First-principles data

r2SCAN predicts that a (0 1 0)-oriented surface of ordered Ga0.2Al0.8P0.2As0.8 [Imm2, No. 44] (10.0 Å film) has a calculated Eg (direct) of 1.748 eV.
HSE06 gives a (11-20)-oriented surface of ordered Mg0.25Hg0.25Zn0.5Te [P3m1, No. 156] (8.8 Å film) a calculated Eg (direct) of 2.386 eV.
PBEsol predicts that the (001) surface of BiF2Cl [Cmcm] (14.3 Å film) has a calculated Eg (direct) of 3.461 eV.
HSEsol predicts that a sheet of SnGeBi4Te8 [P2/m] (1 layer) has a calculated Eg (direct) of 1.267 eV and a hole effective mass (harmonic mean over directions) of 0.409 m_e.
LDA gives a (1 0 0)-oriented surface of BaRbBr3 [Pmmn, No. 59] (9.8 Å film) a calculated Eg (direct) of 3.623 eV.
revTPSS predicts that a (11-20)-oriented surface of SnPb4SSe4 [R3m, No. 160] (8.5 Å film) has a calculated Eg (direct) of 1.190 eV.
PBEsol gives the (001) surface of ZnWO4 [P21/c] (5.1 Å film) a calculated Eg (direct) of 2.813 eV.
HSEsol gives a (10-10)-oriented surface of Pb6Se5Te [P-3m1, No. 164] (3.8 Å film) a calculated Eg (direct) of 1.279 eV.
HISS gives a freestanding sheet of PtSn4S9Se [Cm, No. 8] (2 layers) a calculated Eg (direct) of 2.640 eV.
HISS gives a freestanding sheet of SiSe [Cmc21, No. 36] (1 layer) a calculated Eg (direct) of 1.570 eV and a hole effective mass (harmonic mean over directions) of 0.879 m_e.
HSE06 gives PbLaO2Cl [P21/m, No. 11] a calculated Eg (direct) of 4.390 eV.
mBEEF predicts that Tl2FrCl3 [I4/mmm, No. 139] has a calculated Eg (direct) of 3.821 eV.
Experimentally, Y2S3 (monoclinic, P21/m) has a band gap of 2.58 eV. HSE06 predicts that Y2S3 [Pnma] has a calculated Eg (direct) of 1.428 eV.
HSE06 gives a (11-20)-oriented surface of NiPt2Ti3Si3 [P3m1, No. 156] (4.1 Å film) a calculated Eg (direct) of 0.432 eV.
HSE06 gives YKFr2Br6 [Fm-3m, No. 225] a calculated Eg (direct) of 5.283 eV.
TASK predicts that a freestanding sheet of ordered InTe0.5S0.5 [R3m, No. 160] (2 layers) has a calculated Eg (direct) of 1.485 eV.